{"compound": "Al₃Sc₂GaN₆", "space_group": "Amm2", "system": "C_N center (site 1 of 6), 1 of 12 replaced", "method": "PBEsol", "lattice constant a [Å]": 4.318, "lattice constant b [Å]": 4.318, "lattice constant c [Å]": 12.48, "mean distance from the doped site to its 6 nearest neighbours [Å]": 2.149, "change in volume per atom [%]": 1.152}
{"compound": "In3GaSe2S2", "space_group": "P3m1", "method": "PBE+D3(BJ)", "lattice constant a [Å]": 3.879, "lattice constant c [Å]": 16.26}
{"compound": "NaO", "space_group": "P31m", "system": "N substituting for O (site 1 of 2), 1 in 18", "method": "r2SCAN", "lattice constant a [Å]": 6.161, "lattice constant c [Å]": 4.444, "mean distance from the doped site to its nearest neighbour [Å]": 1.424, "change in volume per atom [%]": 0.977}
{"compound": "FeNiB", "space_group": "Amm2", "system": "Pd substituting for Ni (site 2 of 3), 1 in 8", "method": "PBE", "lattice constant a [Å]": 4.266, "lattice constant b [Å]": 7.161, "lattice constant c [Å]": 7.173, "mean distance from the doped site to its 15 nearest neighbours [Å]": 2.542, "change in volume per atom [%]": 2.488}
{"compound": "Nb₃SrO₆", "space_group": "R3m", "method": "PBEsol", "lattice constant a [Å]": 12.00, "lattice constant c [Å]": 2.827}
{"compound": "BiLi₃S₃", "space_group": "R3c", "system": "Pb_Bi center, Pb doping level: 12.5%", "method": "PBEsol", "lattice constant a [Å]": 10.76, "lattice constant c [Å]": 7.981, "mean distance from the doped site to its 3 nearest neighbours [Å]": 2.625, "change in volume per atom [%]": -0.031}
{"compound": "GaIn₂ScO₆", "space_group": "R3", "system": "Si_Ga center, 1 of 4 replaced", "method": "PBEsol", "lattice constant a [Å]": 5.323, "lattice constant c [Å]": 14.24, "mean distance from the doped site to its 6 nearest neighbours [Å]": 1.843, "change in volume per atom [%]": -0.383}
{"compound": "LiLaIn6", "space_group": "P4/mmm", "method": "PBEsol", "lattice constant a [Å]": 4.627, "lattice constant c [Å]": 9.031, "density [g/cm³]": 7.169, "mean distance to the nearest neighbour [Å]": 3.154, "mean distance from In to its 12 nearest neighbours [Å]": 3.247}
{"compound": "ZnHgS₂", "space_group": "P6₃mc", "system": "Ga_Hg center, 1 of 8 replaced", "method": "r2SCAN", "lattice constant a [Å]": 3.962, "lattice constant c [Å]": 13.24, "mean distance from the doped site to its 4 nearest neighbours [Å]": 2.321, "change in volume per atom [%]": -0.418}
{"compound": "wurtzite zinc selenide", "space_group": "P6₃mc", "method": "PBE", "lattice constant a [Å]": 4.043, "lattice constant c [Å]": 6.640, "observed": "a = 4 Å (wurtzite, metastable phase)"}
{"compound": "GST124", "space_group": "R3m", "system": "I_Te center (next to 3 Ge and 3 Sb), I doping level: 25%", "method": "rev-vdW-DF2", "lattice constant a [Å]": 4.469, "lattice constant c [Å]": 39.50, "mean distance from the doped site to its 6 nearest neighbours [Å]": 3.335, "change in volume per atom [%]": 4.339}
{"compound": "Al₂Ga₃As₅", "space_group": "Cm", "system": "Te_As center (site 4 of 5), 1 of 15 replaced", "method": "PBE", "lattice constant a [Å]": 7.116, "lattice constant b [Å]": 4.113, "lattice constant c [Å]": 16.84, "mean distance from the doped site to its 4 nearest neighbours [Å]": 2.726, "change in volume per atom [%]": 2.564}
{"compound": "MoNb", "space_group": "Cmmm", "method": "PBE", "lattice constant a [Å]": 3.227, "lattice constant b [Å]": 4.598, "lattice constant c [Å]": 4.525, "density [g/cm³]": 9.340, "mean distance to the nearest neighbour [Å]": 2.779, "shortest distance between two atoms [Å]": 2.779}
{"compound": "ZnSnO3", "space_group": "C2/m", "system": "N substituting for O (next to 2 Sn and 1 Zn), 8.33% N", "method": "PBEsol", "lattice constant a [Å]": 12.88, "lattice constant b [Å]": 3.248, "lattice constant c [Å]": 6.092, "mean distance from the doped site to its 3 nearest neighbours [Å]": 2.041, "change in volume per atom [%]": 0.938}
{"compound": "Ni₂Fe₅", "space_group": "C2/m", "method": "PBEsol", "lattice constant a [Å]": 8.238, "lattice constant b [Å]": 2.434, "lattice constant c [Å]": 7.682, "density [g/cm³]": 8.626, "mean distance to the nearest neighbour [Å]": 2.428, "β of the conventional cell [°]": 97.53}
{"compound": "TaAsO₅", "space_group": "Pnma", "method": "PBE", "lattice constant a [Å]": 11.80, "lattice constant b [Å]": 5.569, "lattice constant c [Å]": 6.952}